PET-OMat-S (machine-learned potential) gives Bi$_{2}$N in I4$_{1}$/amd a lowest optical phonon frequency at Γ (imaginary shown as negative) of -189.2 cm^-1.
GFN1-xTB (tight binding) predicts that ordered Sn$_{0.25}$Si$_{0.75}$ in P-4m2 has an average volume per atom of 24.1 Å³/atom.
HSE12 predicts that ordered Cs$_{0.5}$K$_{0.5}$H$_{2}$N in Pm has a computed minimum direct band gap of 3.657 eV.
r2SCAN+SOC predicts that Ca$_{2}$AgSi in Fm-3m has a ΔE$_{f}$ of -0.39 eV per atom.